Within HSE06 on r2SCAN geometries, a Ga atom (bonded to 4 O at 1.81 to 1.88 Å) in amorphous In-Ga-Zn oxide (In:Ga:Zn = 1:4:1) (defect-free, quenched sample 8) (remark: such values missed their lab check; a learned potential made the glass) is found to have a C_Q (e²qQ/h) of ⁷¹Ga of 17.1 MHz.

Within rev-vdW-DF2//r2SCAN+rVV10, the removal of one surface atom as IrO3(g) on initially clean Ir(100) after adsorption of 10.2 O atoms per nm² (1.18 nm² cell) (remark: not checked against measurements; a rebuilt layer, which a real surface needn't reach; an upper bound) is found to have a removal energy at the easiest site found, with any ligands taken from the surface of 4.32 eV.

A Cl atom (in Cl3Si; bonded to Si; one of 3 alike) of reacted SiCl4 (split into Cl3Si (on Si) and Cl (on Si)) on bare Si(111), with adatoms and rest atoms (2×2) (coverage 0.65 per nm²) was studied in HSE06 ΔSCF on r2SCAN+rVV10 geometries (remark: not checked against measurements; the real surface's full reconstruction is left out; other products may be lower), where its Cl 2p3/2 binding energy shift relative to Cl bonded to Si in gas-phase SiCl4 equals -2.14 eV.

The reaction Si-H + HBr → Si-Br + H2 of one molecule with one Si-H bond in hydrogenated amorphous silicon, with 10% H (modelled as H12Si108) (at one 1.5 Å bond picked for a low product, with the attacked Si bonded to 1 H and 3 Si, and the leaving H to 1 Si) was studied in PBE0-D3(BJ) on r2SCAN+rVV10 geometries (remark: barely checked against measurements; a learned potential made the glass; probably about 0.2 eV too low, to judge by coupled cluster on molecules), where its reaction barrier measured from the molecule's most stable state beside the bond equals 0.74 eV.

Within CCSD(T)//ωB97X-D3(BJ), the EI fragmentation As(NCO)3 + e⁻ → [NCO]⁺ + As(NCO)2 + 2e⁻ (gas phase) (remark: not checked against measurements) is found to have a thermochemical threshold E_th(0 K) of 15.01 eV.

Within rev-vdW-DF2, the band of the skeletal bend at N bonded to two C and two Mo (mixed with the rock of CH3 bonded to N; symmetric Mo-N stretch of N bonded to two C and two Mo; one mode per cell) at the reacting site before the step NMe2* → NMe* + CH3* (earlier: NMe2 is adsorbed alone) on bare (110)-oriented Mo (1.1 nm² cell) (remark: not checked against measurements) is found to have an integrated IR absorption intensity per cell, polarised along the surface normal of 0.0 km/mol.

Within r2SCAN on r2SCAN+rVV10 geometries, a surface Ti atom (bonded to 4 O, and to O of the adsorbate; 1.5 Å below the adsorbate-free surface's top heavy atom) beside reacted butanal (turned into C4H9O2 (with OH from the slab, on Ti)) on hydroxylated anatase TiO2(001) surface (4.7 terminal OH/nm²) (coverage 0.78 per nm²) (remark: the real surface's full reconstruction is left out; other products may be lower) is found to have a Bader charge on Ti in the ground state of 2.28 e and a Bader charge on Ti in the core-hole state, including the charge of the hole of 2.07 e.

An O atom (in C2H7O2Si; bonded to C and Si; accepting an H bond from O) of the adsorbed product of the step O-SiMe(OMe)2* + H2O → O-SiMe(OH)(OMe)* + MeOH (earlier: SiMe(OMe)3 binds at O-H and loses OMe as MeOH) on amorphous SiO2 with 4.1 OH per nm² (coverage 0.69 per nm²) was studied in r2SCAN ΔSCF on r2SCAN+rVV10 geometries (remark: not checked against measurements; one small patch, and a learned potential made the glass; the surface is metastable, as it has a lower form; the product may have lower forms), where its core-level O 1s binding-energy shift (relative to O bonded to C and Si in gaseous SiMe(OMe)3) equals 0.38 eV, its initial-state part of the O 1s shift (relative to O bonded to C and Si in gaseous SiMe(OMe)3) equals 1.14 eV and its final-state (screening) part of the O 1s shift (relative to O bonded to C and Si in gaseous SiMe(OMe)3) equals -0.76 eV.

Al-site Si next to As-site Te in AlAs (charge 0, C3v symmetry, local vibrational mode: the 3rd highest of 3, in a phonon gap) was studied in r2SCAN (remark: its lab check passed, but had no case like this), where its harmonic vibrational frequency shift on substituting ³⁰Si for the defect's ²⁸Si equals -4.8 cm-1.

Within r2SCAN, interstitial Pt in ScAl7N8 [Cm] (an ordered alloy) (remark: the spin is unsure; a lower state may be missing) is found to have a no. of unpaired e⁻ (charge +4) of 0.0, a no. of unpaired e⁻ (charge +2) of 0.0, a no. of unpaired e⁻ (charge +1) of 1, a no. of unpaired e⁻ (charge 0) of 0.0 and a no. of unpaired e⁻ (charge -2) of 0.0.

Within DD-PBE0 on HSE06 geometries, Zr-site Al next to an interstitial H atom in monoclinic ZrO2 (charge -1, spin 1/2, about C1 symmetry, nucleus: Al with 6 O at 1.88 to 2.10 Å, part of the defect, 4.25 Å from the atom with the most spin) (remark: this charge is never the stable one) is found to have an e²qQ/h of ²⁷Al of 5.69 MHz and an atomic spin population (Voronoi partitioning) of 0.000 electrons.

Within r2SCAN+rVV10, Y-doped polar orthorhombic HfO2 (Pca2₁) with Y on 6.25% of cation sites and charge-compensating vacancies on 1.56% of O sites ((001) film at 0% biaxial strain, one quasi-random Hf30Y2O63 cell, uniform polarization reversal through the tetragonal structure) (remark: the tetragonal structure is no minimum here, so the path may pass by others) is found to have a V_TS per cation of 33.47 Å³ and a theoretical bandgap (at the transition state) of 4.27 eV.